{"formula": "SnO", "sg": "Pca21", "xc": "HSE06 with spin-orbit coupling", "Eg,dir − Eg (HSE06+SOC) [eV]": 0.52, "decrease in the HSE06 bandgap on including SOC [eV]": 0.05}
{"formula": "Li2BiTaO6", "sg": "Pc", "xc": "r2SCAN+rVV10", "D_calc [g/cc]": 7.62, "energy relative to the most stable decomposition products [meV atom⁻¹]": 21, "cohesive energy per atom [eV atom⁻¹]": 5.27}
{"formula": "(0001) SrZnHf2O6 surface", "sg": "R-3", "xc": "the study of adsorption in HSE06+D4 (starting from r2SCAN's structures)", "F adsorption energy (HSE06+D4) [eV]": 2.45}
{"formula": "Ge4Te3S", "sg": "R3m", "xc": "r2SCAN+D4", "net magnetization [μB/atom]": 0.0}